Calculated properties

ScAlGe in I4/mmm was studied in DFT-r2SCAN, where its formation enthalpy equals -0.64 eV atom⁻¹.

NiGaO<sub>3</sub> in R-3 was studied in DFT-PBEsol, where its bulk modulus K equals 222 GPa.